Calculated properties

Formula  System  Theory  Remark  ΔEB(O 1s, initial state) with respect to the pristine-film O average [eV]  Initial-state contribution to the O 1s binding energy shift, referenced to the same atom with no defect present [eV]
In-Ga-Zn oxide (amorphous, 1:3:2 metal atomic ratio)  O atom (bonded to 2 Ga and 1 Zn; 2.24 Å from the defect) at interstitial H (charge -1; as a hydroxyl; nearest metals Ga at 2.4 Å, Ga at 2.7 Å, Ga at 2.7 Å, In at 2.7 Å and In at 2.8 Å)  r2SCAN meta-GGA  not checked against measurements; a learned potential made the glass; metals trap two of the electrons, and in HSE06 such forms are almost never as stable as charge +1; without the cell's charged background, about 0.2 eV higher per unit of positive charge; with the core hole its sign may differ  0.00  0.16
low-density amorphous InGaZnO₄ (5.24 g/cm³)  O atom (bonded to 2 In and 1 Ga; 2.94 Å from the defect) at an O vacancy with one H 2.3 Å away (charge +1; as H on metal; the missing O was bonded to 1 In, 1 Ga and 1 Zn; the metals nearest to the vacant site are In at 2.1 Å, Zn at 2.4 Å, Ga at 3.3 Å, In at 3.5 Å and Zn at 3.7 Å)  r2SCAN meta-GGA  not checked against measurements; a learned potential made the glass; includes a lasting rearrangement of the glass; without the cell's charged background, about 0.2 eV higher per unit of positive charge; with the core hole its sign may differ  0.25  -0.09
In-Ga-Zn oxide (amorphous, 2:1:3 metal atomic ratio)  O atom (bonded to 4 Zn; 3.70 Å from the defect) at an O vacancy with one H 3.7 Å away (charge +1; as H on metal; the missing O was bonded to 3 In and 2 Zn; the metals nearest to the vacant site are Zn at 2.2 Å, In at 2.2 Å, In at 2.3 Å, In at 2.5 Å and Zn at 2.5 Å)  r2SCAN meta-GGA  not checked against measurements; a learned potential made the glass; without the cell's charged background, about 0.2 eV higher per unit of positive charge; with the core hole its sign may differ  -0.28  -0.13
amorphous In-Ga oxide (In:Ga = 1:1)  O atom (bonded to 1 In and 2 Ga; 3.71 Å from the defect) at an O vacancy holding one H (charge +1; as H on metal; the missing O was bonded to 1 In and 2 Ga; nearest metals Ga at 1.9 Å, In at 2.2 Å, Ga at 2.4 Å, Ga at 2.9 Å and Ga at 3.5 Å)  r2SCAN meta-GGA  not checked against measurements; a learned potential made the glass; without the cell's charged background, about 0.2 eV higher per unit of positive charge; with the core hole its sign may differ  0.26  0.02
amorphous gallium-zinc oxide (1:2 Ga:Zn)  O atom (bonded to 2 Ga and 1 Zn; 3.28 Å from the defect) at interstitial H (charge -1; as H on metal; nearest metals Zn at 1.6 Å, Zn at 2.0 Å, Zn at 2.7 Å, Zn at 2.9 Å and Zn at 3.0 Å)  r2SCAN meta-GGA  not checked against measurements; a learned potential made the glass; usually not the lowest form at this charge; includes a lasting rearrangement of the glass; without the cell's charged background, about 0.2 eV higher per unit of positive charge; with the core hole its sign may differ  0.32  0.29
amorphous In-Ga-Zn oxide (In:Ga:Zn = 3:1:2)  O atom (bonded to 2 In and 2 Zn; 2.78 Å from the defect) at an O vacancy with one H 4.0 Å away (charge -1; as H on metal; the missing O was bonded to 2 In and 2 Zn; the metals nearest to the vacant site are In at 1.3 Å, In at 1.7 Å, In at 2.8 Å, Zn at 3.8 Å and Ga at 3.8 Å)  r2SCAN meta-GGA  not checked against measurements; a learned potential made the glass; metals trap two of the electrons, and in HSE06 such forms are almost never as stable as charge +1; without the cell's charged background, about 0.2 eV higher per unit of positive charge; with the core hole its sign may differ  -0.09  0.04
amorphous indium-gallium oxide (1:2 In:Ga)  O atom (bonded to 4 In; 3.45 Å from the defect) at an O vacancy holding one H (charge +1; as H on metal; the missing O was bonded to 2 In and 1 Ga; nearest metals Ga at 1.7 Å, In at 2.1 Å, In at 2.3 Å, Ga at 3.4 Å and Ga at 3.5 Å)  r2SCAN meta-GGA  not checked against measurements; a learned potential made the glass; without the cell's charged background, about 0.2 eV higher per unit of positive charge; with the core hole its sign may differ  0.47  0.11
amorphous indium-gallium oxide (1:5 In:Ga)  O atom (bonded to 2 In and 1 Ga; 2.51 Å from the defect) at interstitial H (charge +1; as a hydroxyl; nearest metals Ga at 2.3 Å, Ga at 2.5 Å, Ga at 2.6 Å, Ga at 2.7 Å and Ga at 2.9 Å)  r2SCAN meta-GGA  not checked against measurements; a learned potential made the glass; without the cell's charged background, about 0.2 eV higher per unit of positive charge; with the core hole its sign may differ  -0.54  0.14
amorphous In-Ga oxide (In:Ga = 3:1)  O atom (bonded to 3 In and 1 Ga; 3.01 Å from the defect) at an O vacancy (charge 0; the missing O was bonded to 2 In and 2 Ga; nearest metals Ga at 1.7 Å, In at 2.3 Å, Ga at 2.4 Å, In at 2.5 Å and Ga at 3.5 Å)  r2SCAN meta-GGA  not checked against measurements; a learned potential made the glass; the structure isn't a minimum in HSE06; it may ionize in a larger cell; with the core hole its sign may differ  0.15  0.18
In-Ga-Zn oxide (amorphous, 4:1:1 metal atomic ratio)  O atom (bonded to 2 In and 1 Ga; to 3 In without the defect; 3.26 Å from the defect) at interstitial H (charge +1; as a hydroxyl; nearest metals Ga at 2.7 Å, Ga at 2.7 Å, In at 2.8 Å, In at 2.8 Å and In at 3.0 Å)  r2SCAN meta-GGA  not checked against measurements; a learned potential made the glass; without the cell's charged background, about 0.2 eV higher per unit of positive charge; with the core hole its sign may differ  -0.45  0.36
amorphous indium-zinc oxide (1:1 In:Zn)  O atom (bonded to 4 In; 3.59 Å from the defect) at interstitial H (charge -1; as a hydroxyl; nearest metals In at 2.6 Å, Zn at 2.6 Å, In at 2.6 Å, In at 2.9 Å and Zn at 2.9 Å)  r2SCAN meta-GGA  not checked against measurements; a learned potential made the glass; metals trap two of the electrons, and in HSE06 such forms are almost never as stable as charge +1; includes a lasting rearrangement of the glass; without the cell's charged background, about 0.2 eV higher per unit of positive charge; with the core hole its sign may differ  0.23  0.01
amorphous In-Ga-Zn oxide (In:Ga:Zn = 1:1:2)  O atom (neighbours Ga at 1.91 Å (which has 4 O), Ga at 1.98 Å (4 O), In at 2.19 Å (5 O), In at 2.26 Å (6 O); 2.0 Å from the defect) at an O vacancy (charge +2; the missing O was bonded to 1 In and 2 Ga; nearest metals Ga at 1.8 Å, In at 2.4 Å, Ga at 2.7 Å, Ga at 3.2 Å and In at 3.6 Å)  r2SCAN meta-GGA  not checked against measurements; a learned potential made the glass; without the cell's charged background, about 0.2 eV higher per unit of positive charge; with the core hole its sign may differ  0.90  0.92